r2SCAN meta-GGA run on B2O3-I finished: crystal density = 2.53 g/cm³, energy above the convex hull of competing phases = -1885 meV atom⁻¹, cohesive energy per atom = 6.69 eV/atom [observed: density = 2.56 g/cm³ (B2O3-I (hexagonal)), cohesive energy = 6.4718 eV per atom (hexagonal, 0 K)]
r2SCAN+rVV10 run on InAl4As5 (P21) finished: crystal density = 4.19 g/cm³, energy above the convex hull of competing phases = 6 meV atom⁻¹, cohesive energy per atom = 3.84 eV/atom
r2SCAN meta-GGA run on HfTiNb2 (F-43m) finished: crystal density = 9.03 g/cm³, energy above the convex hull of competing phases = 77 meV atom⁻¹, cohesive energy per atom = 5.91 eV/atom, DOS(EF) = 1.19 per eV per atom
HSE06 hybrid DFT run on Zn3Al2As4 (Amm2) finished: crystal density = 4.73 g/cm³
r2SCAN+rVV10 run on Ca2YSi5 (Amm2) finished: crystal density = 3.05 g/cm³, energy above the convex hull of competing phases = 36 meV atom⁻¹, cohesive energy per atom = 4.65 eV/atom, DOS(EF) = 0.27 per eV per atom
r2SCAN meta-GGA run on CuBe2BS4 (I-42m) finished: crystal density = 3.21 g/cm³, energy above the convex hull of competing phases = 0 meV atom⁻¹, cohesive energy per atom = 4.52 eV/atom
r2SCAN meta-GGA run on CaPd2Cd (I4/mmm) finished: crystal density = 8.11 g/cm³, energy above the convex hull of competing phases = 38 meV atom⁻¹, cohesive energy per atom = 3.42 eV/atom, DOS(EF) = 0.28 per eV per atom
r2SCAN meta-GGA run on Cs6Sr2Si2S8IBr (P21) finished: crystal density = 3.55 g/cm³, energy above the convex hull of competing phases = 19 meV atom⁻¹, cohesive energy per atom = 3.82 eV/atom
r2SCAN meta-GGA run on hexagonal ZrO (P-62m) finished: crystal density = 6.92 g/cm³, cohesive energy per atom = 7.17 eV/atom, DOS(EF) = 0.023 per eV per atom
r2SCAN+rVV10 run on La2TeI2 (R-3m) finished: crystal density = 5.67 g/cm³, energy above the convex hull of competing phases = -5 meV atom⁻¹, cohesive energy per atom = 4.51 eV/atom, DOS(EF) = 0.50 per eV per atom
r2SCAN meta-GGA run on AuInO2 (R-3m) finished: crystal density = 9.68 g/cm³, energy above the convex hull of competing phases = 26 meV atom⁻¹, cohesive energy per atom = 4.05 eV/atom
r2SCAN+rVV10 run on KMo3Te3 (P6_3/m) finished: crystal density = 6.39 g/cm³, energy above the convex hull of competing phases = -78 meV atom⁻¹, cohesive energy per atom = 4.35 eV/atom
r2SCAN+rVV10 run on LuBiB15C11N15H26Te3 (P1) finished: crystal density = 2.95 g/cm³
r2SCAN meta-GGA run on PtTe (R3m), ISPIN = 1 finished: crystal density = 11.72 g/cm³, DOS(EF) = 0.446 per eV per atom
r2SCAN+rVV10 run on GeTe3 (P4/mmm) finished: crystal density = 6.42 g/cm³, energy above the convex hull of competing phases = 107 meV atom⁻¹, cohesive energy per atom = 2.82 eV/atom, DOS(EF) = 0.32 per eV per atom
rev-vdW-DF2 run on ordered Ag4Br0.5Cl0.5 (P4/nmm) finished: crystal density = 8.08 g/cm³, energy above the convex hull of competing phases = 33 meV atom⁻¹, DOS(EF) = 0.26 per eV per atom
r2SCAN meta-GGA run on PtTiO4 (Cmmm) finished: crystal density = 7.96 g/cm³, energy above the convex hull of competing phases = 14 meV atom⁻¹, cohesive energy per atom = 5.58 eV/atom
r2SCAN meta-GGA run on ReSiB3As4 (P3m1) finished: crystal density = 6.75 g/cm³, energy above the convex hull of competing phases = 151 meV atom⁻¹, cohesive energy per atom = 4.76 eV/atom
r2SCAN meta-GGA run on NaNb2CO2 (P6_3/mmc) finished: crystal density = 6.10 g/cm³, energy above the convex hull of competing phases = 52 meV atom⁻¹, cohesive energy per atom = 6.35 eV/atom, DOS(EF) = 0.18 per eV per atom
r2SCAN meta-GGA run on Zn3BeSe4 (P-43m) finished: crystal density = 5.09 g/cm³, energy above the convex hull of competing phases = 17 meV atom⁻¹, cohesive energy per atom = 3.15 eV/atom
r2SCAN+rVV10 run on BeCdAs4 (Pc) finished: crystal density = 5.11 g/cm³, energy above the convex hull of competing phases = 74 meV atom⁻¹, cohesive energy per atom = 3.02 eV/atom
rev-vdW-DF2 run on Sn5Sb2 (R-3m) finished: crystal density = 6.76 g/cm³, DOS(EF) = 0.509 per eV per atom
r2SCAN meta-GGA run on ordered Sn0.5Ge0.5Te (R3m) finished: crystal density = 5.66 g/cm³, energy above the convex hull of competing phases = 9 meV atom⁻¹, cohesive energy per atom = 3.08 eV/atom
r2SCAN meta-GGA run on MgTaVCoIr2Sb3 (Cm) finished: crystal density = 10.55 g/cm³, energy above the convex hull of competing phases = 14 meV atom⁻¹, cohesive energy per atom = 5.05 eV/atom